1. K2Ge4O7 in P-3m1: r²SCAN shifted to the HSE06 gap n_⊥c (λ = 589 nm) 1.85, refractive index n_c at 589 nm 1.79
2. monoclinic Sr₂Au₈Bi in No. 12: r2SCAN meta-GGA Bader partial charge averaged over Sr sites 1.45 e, Bader partial charge averaged over Au sites -0.44 e, Bader partial charge averaged over Bi sites 0.63 e
3. orthorhombic Ba₃In₃Sn₈ in No. 71: r2SCAN meta-GGA per-atom electron population of the occupied Ba(5p) states 6.0, occupied Ba 5p band centre relative to E_F -14.38 eV, per-atom electron population of the occupied In(5s) states 1.4, occupied In 5s band centre relative to E_F -4.72 eV, per-atom electron population of the occupied In(5p) states 1.9, occupied In 5p band centre relative to E_F -3.29 eV
4. rhombohedral MnFeZnN in No. 160: r2SCAN meta-GGA CIE 1976 lightness 76, a* coordinate in CIELAB color space 1, b* coordinate in CIELAB colour space 3, C* (CIELAB color) 4